DFT results

crystal  space group  functional  remark  result
Ru<sub>3</sub>ZnGaAl  P4mm, #99  r²SCAN  -  density 9.60 g/cm³; energy above competing phases 79 meV/atom; cohesive energy 4.77 eV/atom; states at Fermi level 0.82 per eV per atom
film of Y<sub>4</sub>C<sub>5</sub>(110) on Si(111)  -  r2SCAN+rVV10  -  shortest distance across 1.93 Å; interface dipole -1.29 eV
GaP(110)/GdTaO<sub>4</sub>(001) heterojunction  -  r2SCAN+rVV10 with HSE06 band edges  4f levels left out  valence offset (film less substrate) 3.46 eV; conduction offset (film less substrate) 0.0723 eV
film of AgLaOS(102) on Ba<sub>3</sub>Nb<sub>2</sub>O<sub>8</sub>(01-12)  -  r2SCAN+rVV10  -  work of separation 0.889 J/m²; shortest distance across 2.51 Å; interface dipole 1.04 eV